DFT results

monoclinic CsKCd2AsP [C2/m] | HSE (remark: doubtful: it includes the strain energy of another functional's geometry) | energy of mixing from CsKCd2P2 and CsKCd2As2 in the P-3m1 structure 1.698 meV/atom